Simulation summary

reaction Mo(CH2CHCH2)(Cp)* → Mo(Cp)* + CH2CHCH2* on Mo(111) by rev-vdW-DF2 (remark: the barrier may be too low, as DFT didn't follow the whole path) → Mo–C distance in the transition state, breaking bond 2.95 Å, rigid-slab imaginary frequency at the first-order saddle point, given as a positive number 60 1/cm, total net Bader charge of the adsorbed species in the TS geometry -1.61 e, zero-point energy contribution to the forward activation barrier -0.12 eV